{"formula": "amorphous In-Ga-Zn oxide (In:Ga:Zn = 2:3:1)", "case": "O vacancy holding one H (charge 0; as H on metal; the missing O was bonded to 2 In, 1 Ga and 1 Zn; nearest metals In at 1.9 Å, In at 2.0 Å, In at 2.6 Å, In at 2.8 Å and Ga at 3.4 Å)", "xc": "LAK on r2SCAN geometries", "remark": "not checked against measurements; a learned potential made the glass; this form is never the stable one in HSE06", "rms width of the whole ESR spectrum from In, Ga and H hyperfine coupling [mT]": 211.1, "residual In, Ga and H hyperfine-induced ESR width without the dominant nucleus (SD of the full spectrum about its centre) [mT]": 79.5, "spin participation number divided by the number of atoms in the cell (N ≈ 170)": 0.053}
{"formula": "amorphous GaZnO_x (Ga/Zn = 1/1)", "case": "O vacancy (charge +1; the missing O was bonded to 1 Ga and 3 Zn; nearest metals Zn at 1.9 Å, Zn at 2.0 Å, Zn at 2.1 Å, Ga at 2.1 Å and Ga at 3.2 Å)", "xc": "r2SCAN", "remark": "not checked against measurements; a learned potential made the glass; this form is never the stable one in HSE06", "rms width of the whole ESR spectrum from In, Ga and H hyperfine coupling [mT]": 3.9, "residual In, Ga and H hyperfine-induced ESR width without the dominant nucleus (SD of the full spectrum about its centre) [mT]": 3.3, "spin participation number divided by the number of atoms in the cell (N ≈ 160)": 0.069}
{"formula": "amorphous InGaZnO4 with a low mass density of 5.53 g cm⁻³", "case": "O vacancy (charge +1; the missing O was bonded to 1 Ga and 2 Zn; nearest metals Ga at 1.8 Å, Zn at 1.9 Å, Zn at 2.2 Å, Zn at 3.2 Å and Zn at 3.5 Å)", "xc": "r2SCAN", "remark": "not checked against measurements; a learned potential made the glass; this form is never the stable one in HSE06", "rms width of the whole ESR spectrum from In, Ga and H hyperfine coupling [mT]": 95.9, "residual In, Ga and H hyperfine-induced ESR width without the dominant nucleus (SD of the full spectrum about its centre) [mT]": 68.6, "spin participation number divided by the number of atoms in the cell (N ≈ 170)": 0.048}
{"formula": "amorphous indium gallium zinc oxide with an atomic ratio of In:Ga:Zn = 2:1:1", "case": "O vacancy (charge +1; the missing O was bonded to 4 In; nearest metals In at 1.9 Å, In at 2.3 Å, In at 2.5 Å, In at 2.7 Å and In at 3.6 Å)", "xc": "r2SCAN", "remark": "not checked against measurements; a learned potential made the glass; this form is never the stable one in HSE06", "rms width of the whole ESR spectrum from In, Ga and H hyperfine coupling [mT]": 242.4, "residual In, Ga and H hyperfine-induced ESR width without the dominant nucleus (SD of the full spectrum about its centre) [mT]": 39.2, "spin participation number divided by the number of atoms in the cell (N ≈ 170)": 0.057}